When Si<sub>3</sub>CSn<sub>2</sub> (P3m1) (+1.5% biaxial strain parallel to (0001)) is calculated with r2SCAN meta-GGA (remark: doubtful: the average over energy may be far from the value at the Fermi level itself, and can even change the other way), the density of states within about 0.2 eV of the Fermi level is 0.079 states/eV per atom.
We ran GGA-PBEsol on La2RuCuSb4 (P-4m2) (-1% biaxial strain in the (100) plane) and found that its density of states within about 0.2 eV of the Fermi level is 0.724 states/eV per atom and its largest spin moment on one atom is 0.000 μB.
We ran GGA-PBE on titanium nitride (TiN) and found that its density of states within about 0.2 eV of the Fermi level is 0.407 states/eV per atom and its mean Fermi velocity is 7.265 10⁵ m/s.
We ran GFN1-xTB (tight binding) on B<sub>3</sub>AlN<sub>2</sub>As<sub>2</sub> (P3m1) and found that its density of states within about 0.2 eV of the Fermi level is 0.052 states/eV per atom.
We ran r2SCAN meta-GGA on tantalum niobium carbide (TaNb<sub>3</sub>C<sub>4</sub>) (C2/m) and found that its density of states within about 0.2 eV of the Fermi level is 0.348 states/eV per atom.
We ran r2SCAN meta-GGA on a two-dimensional crystal of niobium oxide (NbO<sub>2</sub>) (-0.8% uniaxial strain along the shortest lattice vector) (remark: doubtful: the cells may differ in a second way, such as a distortion that only some of them made, so their differences needn't come from the stated change) and found that its density of states within about 0.2 eV of the Fermi level is 0.466 states/eV per atom, its energy relative to the unstrained cell is -6.687 meV/atom and its uniaxial stress, positive in tension is 0.098 N/m.
When barium iron niobium oxide (Ba<sub>2</sub>FeNbO<sub>6</sub>) (P4/mmm) (+3.6% strain along [001], no Poisson relaxation) is calculated with AM05+U (remark: not the ground state), the density of states within about 0.2 eV of the Fermi level is 0.040 states/eV per atom, the spin polarisation near the Fermi level is 22.35 % and the largest spin moment on one atom is 4.249 μB.
When Hf<sub>2</sub>S<sub>3</sub>Se (Cm) (same cell size and shape as Mo<sub>2</sub>S<sub>3</sub>Se) is calculated with vdW-DF-cx, the density of states within about 0.2 eV of the Fermi level is 0.335 states/eV per atom.
We ran GGA-PBEsol on manganese nickel tin germanide (Mn<sub>5</sub>NiSnGe) (Amm2) and found that its density of states within about 0.2 eV of the Fermi level is 0.879 states/eV per atom, its spin polarisation near the Fermi level is 9.71 % and its largest spin moment on one atom is 1.964 μB.
We ran r2SCAN meta-GGA on Ru2PtNi (P3m1) (-1% biaxial strain in the (0001) plane) (remark: doubtful: the average over energy may be far from the value at the Fermi level itself, and can even change the other way) and found that its density of states within about 0.2 eV of the Fermi level is 1.229 states/eV per atom.
We ran DFT-LDA on calcium tantalum niobium oxide (CaTaNb<sub>2</sub>O<sub>6</sub>) (Amm2) (same cell size and shape as SrTaNb<sub>2</sub>O<sub>6</sub>) and found that its density of states within about 0.2 eV of the Fermi level is 0.301 states/eV per atom.
We ran GGA-PBE on intermetallic RuIr (P-6m2) and found that its density of states within about 0.2 eV of the Fermi level is 0.925 states/eV per atom and its mean Fermi velocity is 5.345 10⁵ m/s.
We ran GGA-PBEsol on Ge<sub>3</sub>C (P-4m2) (+1.2% biaxial strain parallel to (110)) and found that its density of states within about 0.2 eV of the Fermi level is 0.086 states/eV per atom, its energy relative to the unstrained cell is 2.614 meV/atom and its mean in-plane stress, positive in tension is 2.151 GPa.
When nickel antimonide (Ni<sub>3</sub>Sb) (P6<sub>3</sub>/mmc) (+1% biaxial strain parallel to (0001)) is calculated with PBEsol+SOC, the density of states within about 0.2 eV of the Fermi level is 0.813 states/eV per atom.
When In<sub>2</sub>NAs (R3m) is calculated with DFT-LDA, the density of states within about 0.2 eV of the Fermi level is 0.177 states/eV per atom and the mean Fermi velocity is 3.902 10⁵ m/s.
We ran PBEsol+D3 on BSb<sub>3</sub>As<sub>4</sub> (Amm2) (same cell size and shape as BAl<sub>3</sub>As<sub>4</sub>) and found that its density of states within about 0.2 eV of the Fermi level is 0.376 states/eV per atom.
We ran GGA-PBE on intermetallic CoNiAl<sub>2</sub> (P2/m) (+1.5% equibiaxial strain in (010), other strain components zero) and found that its density of states within about 0.2 eV of the Fermi level is 0.688 states/eV per atom, its mean Fermi velocity is 3.395 10⁵ m/s, its spin polarisation near the Fermi level is -40.70 %, its largest spin moment on one atom is 0.841 μB, its energy relative to the unstrained cell is 5.508 meV/atom and its mean in-plane stress, positive in tension is 4.738 GPa.
We ran revPBE on Ti6IrAg (Pm-3) and found that its density of states within about 0.2 eV of the Fermi level is 1.301 states/eV per atom.
When BaSrCu2O4 (Amm2) (+1.6% uniaxial strain along [100]) is calculated with GGA-PBE, the density of states within about 0.2 eV of the Fermi level is 0.184 states/eV per atom, the energy relative to the unstrained cell is 1.290 meV/atom and the uniaxial stress, positive in tension is 2.023 GPa.
We ran PBE+D3(BJ) on TiSnS<sub>2</sub>Se<sub>2</sub> (C2/m) (+1% axial strain in the [010] direction) and found that its density of states within about 0.2 eV of the Fermi level is 0.279 states/eV per atom, its energy relative to the unstrained cell is 0.556 meV/atom and its uniaxial stress, positive in tension is 0.868 GPa.
When tantalum niobium carbide (TaNbC<sub>2</sub>) (P4/mmm) (same cell size and shape as TaNbN<sub>2</sub>) is calculated with GGA-PBEsol, the density of states within about 0.2 eV of the Fermi level is 0.315 states/eV per atom.
We ran DFT-LDA on TaNbCSi (R3m) and found that its density of states within about 0.2 eV of the Fermi level is 0.654 states/eV per atom.
We ran GGA-PBEsol on hafnium niobium nitride (HfNb<sub>3</sub>N<sub>4</sub>) (Pmm2) (+1.5% equibiaxial strain in (010), other strain components zero) and found that its density of states within about 0.2 eV of the Fermi level is 0.358 states/eV per atom, its energy relative to the unstrained cell is 11.07 meV/atom and its mean in-plane stress, positive in tension is 11.10 GPa.
When Pb<sub>3</sub>SiS (P3m1) (under 2 GPa pressure) is calculated with PBE+SOC, the density of states within about 0.2 eV of the Fermi level is 0.480 states/eV per atom.